First-principles data

RhH(PF<sub>3</sub>)<sub>4</sub>/H<sub>2</sub> thermal ALD process for Rh on Rh(111), doses: 10 Pa for 2 s then 100 Pa for 10 s, with 5 s purges
functional: a mean-field microkinetic model on rev-vdW-DF2 (worse than guessing on published processes)
remark: this model missed its lab check; no growth of Rh, with solid Rh2P favoured; that may be false, as this functional puts deposition too far uphill
net areal density of Rh atoms added per cycle at 100 °C: 0.11 atoms/nm²